amorphous gallium zinc oxide (Ga:Zn = 5:1 in atomic ratio) with interstitial fluorine, site occupied as fluoride at defect charge -1, F shared by two Ga cations 1.93 and 2.18 Å away, electron chemical potential at the CBM, ½F2 reference state by HISS (remark: a learned potential made the glass; not checked against measurements; one site in one model) -> formation energy in charge state -1 -4.07 eV
fluorine incorporated in place of oxygen in an amorphous oxide of In, Ga and Zn in the atomic ratio 2:3:1, O site originally coordinated by two Ga (1.95, 2.12 Å) and two In (2.13, 2.30 Å), Fermi level at the CBM, relative to ½F2 and ½O2 by r2SCAN meta-GGA (remark: a learned potential made the glass; not checked against measurements; one site in one model; in a larger cell the conduction band may take its electrons) -> formation energy in charge state -1 0.26 eV
an O vacancy near the interface of Al2O3 on cation-terminated In0.5Ga0.5As(001), 3.3 Å into the amorphous Al2O3 from interface 2, the lower cation-terminated (001) face of In0.5Ga0.5As against Al2O3, at a site bonded to 3 Al, Fermi level at the VBM of In0.5Ga0.5As, against O2 molecules by HISS (remark: one site in one model; not checked against measurements) -> defect formation energy in charge state +1 6.45 eV, defect formation energy in charge state 0 7.11 eV
F on O's site in amorphous InGaZnO4, at an O site originally bonded to In at 2.05 Å, In at 2.06 Å, In at 2.12 Å, Fermi level at the conduction band minimum, against ½F2 and ½O2 by HISS (remark: a learned potential made the glass; not checked against measurements; one site in one model) -> formation energy in charge state +1 -0.33 eV
fluorine incorporated in place of oxygen in an amorphous oxide of In, Ga and Zn in the atomic ratio 4:1:1, n-type limit (EF at the CBM), chemical potentials set by ½F2 and ½O2, original first shell of the O site: Ga at 1.82 Å, In at 2.11 and 2.17 Å by r2SCAN meta-GGA (remark: a learned potential made the glass; not checked against measurements; one site in one model; in a larger cell the conduction band may take its electrons) -> formation energy in charge state -1 1.72 eV
atomic N adsorbed on Ru/Si-terminated CsCl-type RuSi(110) by rev-vdW-DF2 (remark: this method missed its lab check) -> E_f (vs. NH3(g), H2(g)) 0.73 eV
CH2C(C)CCHCHC/Ru(0001) by optB88-vdW//rev-vdW-DF2 (remark: the same calculation in rev-vdW-DF2 missed its lab check) -> E_f (vs. CH4(g), H2(g)) 6.94 eV
CH3CHCH adsorbed on the Al-terminated θ-CuAl2(001) surface by RPBE//rev-vdW-DF2 (remark: the same calculation in rev-vdW-DF2 missed its lab check) -> E_f (vs. CH4(g), H2(g)) 2.76 eV
SiCl3/C54-TiSi2(111) (Si-terminated, Si precoverage 8.8 nm⁻²), 1.36 nm² surface supercell by optB88-vdW//rev-vdW-DF2 (remark: the same calculation in rev-vdW-DF2 missed its lab check on clean surfaces) -> ΔEf (vs. HCl(g), SiH4(g), H2(g)) -3.31 eV, ΔE_ads relative to the clean surface (positive = weaker adsorption) 0.03 eV
chlorine incorporated in place of oxygen in an amorphous oxide of In, Ga and Zn in the atomic ratio 4:2:3, at an O site with original In–O bond lengths of 2.10, 2.11 and 2.18 Å, EF at the CBM, referenced to ½Cl2 and ½O2 by r2SCAN meta-GGA (remark: a learned potential made the glass; not checked against measurements; one site in one model; may include the glass's own relaxation; in a larger cell the conduction band may take its electrons; includes a lasting rearrangement of the glass) -> formation energy in charge state -1 3.70 eV
N on O's site in amorphous In-Ga-Zn oxide (In:Ga:Zn = 2:1:3), at an O site originally bonded to Ga at 1.78 Å, Zn at 1.88 Å, Zn at 1.97 Å, Fermi level at the conduction band minimum, against ½N2 and ½O2 by HSE06 (relaxed in HSE06) (remark: a learned potential made the glass; not checked against measurements, and a related check on crystals missed; one site in one model) -> formation energy in charge state +1 4.93 eV, formation energy in charge state 0 4.40 eV, formation energy in charge state -1 4.19 eV
amorphous In-Zn-O (In:Zn = 5:1) containing one interstitial O2 molecule, at the edge of a void, where it stays an S = 1 O2 molecule at net charge 0, neither O attached to a metal, electron chemical potential at the CBM, O2 gas reservoir by HSE06 (relaxed in HSE06) (remark: a learned potential made the glass; not checked against measurements, and a related check on crystals missed; without dispersion; one site in one model) -> formation energy in charge state 0 0.65 eV, formation energy in charge state -1 0.61 eV